Q: What does r2SCAN+rVV10 give for the band of the skeletal bend at Mo bonded to five F and two O (mixed with the skeletal bend at Hf bonded to F and six O; the higher in wavenumber of 2 such; one mode per cell) at the reacting site after the step O-H* + MoF6 → O-MoF5* + HF on HfO₂(-111) (monoclinic, hydroxylated, terminal OH 2.3/nm², bridging OH 2.3/nm²) (1.3 nm² cell) (remark: not checked against measurements; other bonds also changed, which the equation doesn't show; the product may have lower forms; less sure, as it couples to atoms that were held)?
A: The infrared intensity (per cell, field normal to the surface) is 16 km/mol.

Q: What does r2SCAN+rVV10 give for the band of the rock of GeH3 bonded to Si (2 modes per cell) at the reacting site after the step GeH4(g) → GeH3* + H* (at an adatom and the nearest rest atom (bare Si and bare Si)) on clean Si(111)-2 × 2 bearing adatoms (1.5 nm² cell) (remark: not checked against measurements; the product may have lower forms)?
A: The infrared intensity (per cell, field normal to the surface) is 0.1 km/mol.

Q: What does CCSD(T) with measured sublimation enthalpies and rev-vdW-DF2's formation energy of the solid give for the reaction TiCpCl3(g) + 7 SiH2I2(g) → TiSi2(s) + 7/2 SiI4(g) + 3/2 SiCl2(g) + 5/2 C2H2(g) + 7 H2(g)?
A: The reaction enthalpy at 298 K is 6.96 eV.

Task: estimate the RPBE on r2SCAN geometries result for Os diffusion via vacancies in zirconium monocarbide (ZrC) (Fm-3m) (on C's site, paired with a vacancy of C) (remark: not checked against measurements).
Answer: solute-vacancy binding energy (positive if they attract) 0.63 eV

Q: What does harmonic transition-state theory on RPBE//rev-vdW-DF2 give for the reaction MoCp2* → Mo(Cp)* + (Cp)* on Mo/Si-terminated tetragonal MoSi2(110)?
A: The log10 of the forward rate constant in s⁻¹ (200 °C) is 5.1, the log10 of the forward rate constant in s⁻¹ (300 °C) is 6.6, the log10 of the forward rate constant in s⁻¹ (400 °C) is 7.6 and the log10 of the backward rate constant in s⁻¹ (300 °C, per site at unit coverages) is 7.4.

Task: estimate the r2SCAN+rVV10 result for SiHMe3 adsorbed on GaN(0001), with OH on three in four of the top Ga atoms and H2O on the rest (coverage 0.95 per nm², intact) (remark: the slab has an unscreened polarization field; the surface is metastable, as it has a lower form).
Answer: shortest nonbonded distance from adsorbate H to surface O 2.41 Å

Task: estimate the rev-vdW-DF2 result for an ordered monolayer of the phosphonic acid C12H27O3P (R-PO(OH)2 → RPO3* + H2, R = dodecyl) on bare Ir(111) (4.49 molecules per nm², 2 per cell) (remark: not checked against measurements; a thicker slab probably binds a little more strongly).
Answer: reaction energy per molecule (from the uncoated surface and the gas, negative if favourable) -1.85 eV and reaction energy per area (from the uncoated surface and the gas, negative if favourable) -8.3 eV/nm²

Task: estimate the LAK with a full core hole on r2SCAN geometries result for an O atom (neighbours Ga at 1.89 Å (which has 4 O), Ga at 1.97 Å (4 O), In at 2.16 Å (4 O); 2.27 Å from the defect) at an O vacancy (charge +2; the missing O was bonded to 2 In and 1 Ga; nearest metals Ga at 2.1 Å, In at 2.4 Å, In at 2.8 Å, Ga at 3.5 Å and In at 3.8 Å) in amorphous InGaZnO₄ quenched at 270 K/ps (1 eV broadening, energy scale calibrated to ZnO's measured peak) (remark: not checked against measurements; a learned potential made the glass; includes a lasting rearrangement of the glass).
Answer: peak cross-section of the O K-edge absorption (1st of 3 peaks) 1.06 Mb, peak cross-section of the O K-edge absorption (2nd of 3 peaks) 0.53 Mb and peak cross-section of the O K-edge absorption (3rd of 3 peaks) 0.48 Mb